The Sb_Zn defect in tetragonal ordered Zn₂Sn₀.₅Ge₀.₅O₄ (I-4m2) (1 in 8) was studied in SevenNet-l3i5+D3(BJ) (machine-learned potential), where its substitution energy E_sub equals 1.94 eV.